Gd6OsO12 (space group R-3)
functional: r²SCAN
hole mass (in the ab plane): 4.2 m_e
hole mass (along c): 5.8 m_e

NbFe4Ni (space group F-43m)
functional: r²SCAN
plasma frequency: 2.79 eV
rms Fermi velocity: 2.79 ×10⁵ m/s
resistivity times mean free path: 22.6 ×10⁻¹⁶ Ω m²
spin polarisation of current: 43 %

Sr3Ag2I8 (space group C2/m)
functional: r2SCAN+rVV10
energy above hull: 32 meV/atom
cohesive energy: 3.23 eV/atom
density: 4.60 g/cm³
formation energy with spin-orbit coupling: -1.379 eV/atom

Sc2HfSe4 (space group C2/m)
functional: r²SCAN
volume: 23.0 Å³ per atom

SrAg4Ga2 (space group Cmmm)
functional: r²SCAN
states at the Fermi level: 0.37 per eV per atom

NaLa2PtO6 (space group P21/c)
functional: r²SCAN
plasma frequency: 0.41 eV
rms Fermi velocity: 0.62 ×10⁵ m/s
resistivity times mean free path: 208 ×10⁻¹⁶ Ω m²
lowest plasma frequency: 0.32 eV
highest plasma frequency: 0.51 eV
resistivity times mean free path along best axis: 144 ×10⁻¹⁶ Ω m²

HgSe (space group Pm-3n)
functional: r2SCAN+rVV10
interband ε2 (0.5 eV): 4.4
interband ε2 (0.75 eV): 4.1
interband ε2 (1 eV): 3.9
interband ε2 (1.25 eV): 3.9
interband ε2 (1.5 eV): 4.1
interband ε2 (2 eV): 5.8

Mg4NiO4(OH)2 (space group P-3m1)
functional: r2SCAN+U+rVV10
site moments (Ni): 1.70 μB

CrSnF4 (space group C2/c)
functional: r2SCAN + spin-orbit coupling
magnetic anisotropy constant: 0.73 MJ/m³
magnetic anisotropy energy: 0.40 meV per magnetic atom
magnetic anisotropy field: 3.4 T
magnetic hardness parameter: 1.80
bound on the energy product: 56 kJ/m³
spin magnetisation: 0.53 T

ekanite (Ca2ThSi8O20)
functional: r²SCAN
r2SCAN gap without the coupling: 5.62 eV

Na3Sn2TaSe6 (space group C2/m)
functional: r2SCAN+rVV10
hole mass (along a): 0.091 m_e
hole mass (along b): 0.14 m_e
hole mass (normal to the ab plane): 2.1 m_e

RbTlAgF6 (space group C2)
functional: r²SCAN
electron density of states mass: 12 m_e
effective density of conduction states at 300 K: 1e+21 per cm³
distance to the next conduction band of its spin: 1.54 eV
distance to the conduction bottom of the other spin: 1.58 eV
hole mass: 19 m_e
hole density of states mass: 11 m_e

SrPt4P6 (space group C2/c)
functional: r²SCAN
mean Bader basin volume (Sr): 16.4 Å³
mean Bader basin volume (Pt): 20.2 Å³
mean Bader basin volume (P): 15.7 Å³

La3BeScS7 (space group P63)
functional: r²SCAN
mean Bader basin volume (La): 21.3 Å³
mean Bader basin volume (Be): 2.1 Å³
mean Bader basin volume (Sc): 9.6 Å³
mean Bader basin volume (S): 28.8 Å³

berlinite-type BPO4
functional: r²SCAN
field gradient Vzz (B): 0.139 ×10²¹ V/m²
field gradient's asymmetry (B): 0.60
quadrupole coupling size (B): 0.136 MHz
highest NQR line (B): 0.072 MHz
field gradient Vzz (P): 1.49 ×10²¹ V/m²
field gradient's asymmetry (P): 0.53

CaNiBi2 (space group P4/nmm)
functional: r2SCAN+rVV10
volume: 24.7 Å³ per atom

CaYAuTe3 (space group P21/m)
functional: r2SCAN+rVV10
field gradient Vzz (Ca): -1.21 ×10²¹ V/m²
field gradient's asymmetry (Ca): 0.63
quadrupole coupling size (Ca): 1.19 MHz
highest NQR line (Ca): 0.245 MHz
field gradient Vzz (Y): 1.51 ×10²¹ V/m²
field gradient's asymmetry (Y): 0.90

NbCoAuZn (space group P4mm)
functional: r²SCAN
volume: 14.8 Å³ per atom

PtPb2 (space group I4/mcm)
functional: r²SCAN
bulk modulus: 83 GPa

AgGaSnSe4 (space group I-4)
functional: r2SCAN+rVV10
hole mass (in the ab plane): 0.73 m_e
hole mass (along c): 0.89 m_e

Ti2Ta3B6 (space group Cmmm)
functional: r²SCAN
theoretical band gap with spin-orbit coupling: 0.00 eV

LiPuZrSe4 (space group Imma)
functional: r2SCAN+rVV10
states at the Fermi level per eV per atom of its element (Pu 6d): 0.003
states at the Fermi level per eV per atom of its element (Pu 5f): 0.19
states at the Fermi level per eV per atom of its element (Zr 4d): 0.013
states at the Fermi level per eV per atom of its element (Se 4p): 0.003

Nb2NiRh3 (space group Cmmm)
functional: r²SCAN
absorption of a small sphere in water (400 to 700 nm): 7.3 μm²/μm³
absorption of a small sphere in water (700 to 1350 nm): 2.7 μm²/μm³

Y3BiTe2 (space group Immm)
functional: r2SCAN+rVV10
permittivity at 633 nm (ε1): 4.8
permittivity at 633 nm (ε2): 4.2

C16H16ClNO2S (space group P-1)
functional: r2SCAN+rVV10 shifted to the HSE06 gap
onset of direct absorption at 1 per μm: 3.89 eV
theoretical onset above band gap: 0.03 eV
onset of direct absorption at 10 per μm: 3.93 eV
direct absorption at 589 nm: 0.00 per μm
efficiency of an ideal solar cell 0.5 μm thick by direct absorption: 0.1 %

Ag2Cr3NbS8 (space group C2)
functional: r²SCAN
effective density of valence states at 300 K: 6.3e+18 per cm³
distance to the next valence band of its spin: 0.24 eV
distance to the valence top of the other spin: 0.11 eV

Ba2Pd2Pt (space group Immm)
functional: r²SCAN
electrons per atom (filled shells, Ba 5p): 6.0
band centre from the Fermi level (filled shells, Ba 5p): -13.76 eV
electrons per atom (filled shells, Pd 4d): 9.6
band centre from the Fermi level (filled shells, Pd 4d): -2.61 eV
electrons per atom (filled shells, Pt 5d): 9.4
band centre from the Fermi level (filled shells, Pt 5d): -2.50 eV

LaBiO2S (space group P3m1)
functional: r²SCAN
elastic constant (C11): 155 GPa
elastic constant (C12): 76.5 GPa
elastic constant (C13): 77.0 GPa
elastic constant (C33): 162 GPa
elastic constant (C44): 50.0 GPa
elastic constant (C14): -4.7 GPa

Cs2KRuOF5 (space group I4mm)
functional: r²SCAN
quadrupole coupling size (K): 0.586 MHz
highest NQR line (K): 0.293 MHz
field gradient Vzz (Ru): 5.91 ×10²¹ V/m²
field gradient's asymmetry (Ru): 0.00
quadrupole coupling size (Ru): 65.8 MHz
highest NQR line (Ru): 19.7 MHz

FrGdS2 (space group R-3m)
functional: r2SCAN+rVV10
energy above hull: 0.0 meV/atom
density: 6.14 g/cm³
formation energy with spin-orbit coupling: -2.091 eV/atom

MgB2C2 (space group Cmce)
functional: r²SCAN
hole mass (along a): 0.40 m_e
hole mass (along b): 0.48 m_e
hole mass (along c): 13 m_e

HfPdPt2 (space group P4/mmm)
functional: r²SCAN
mean interband ε2 from 800 to 2500 nm: 6.7